Calculated properties

Sc8Sn3GeN2 in Amm2 by DFT-r2SCAN → average bond length from Ge to its 9 closest atoms 3.010 Å
Hf2TiSiGe in Pmc21 by DFT-r2SCAN → average bond length from Ge to its 9 closest atoms 2.729 Å
Sr2Ca6Si3Ge in Pm by DFT-HSE06 → average bond length from Ge to its 9 closest atoms 3.251 Å, average bond length from Si to its 9 closest atoms 3.253 Å
Mn2Co2SiGe in Pmn21 by DFT-r2SCAN → average bond length from Ge to its 9 closest atoms 2.477 Å